Formula & Symmetry & System & Method & Shortest interatomic distance from Ge in the bulk crystal (charge state 0) [Å] & Löwdin partial charge of Ge in the bulk for the 0 charge state [e] & Relaxation volume in the bulk, charge state 0 [Å^3] \\
\hline
hexagonal silicon carbide (SiC) & P63mc, No. 186 & Ge on Si's site at the Si core of the Frank partial of vacancy type, polytype 4H, Burgers vector b = 1/4[0001], line sense ⟨11-20⟩, fault lying in (0001), best core structure located, defects 12.3 Å apart along the core & r²SCAN & 1.96 & 0.89 & 3.0 \\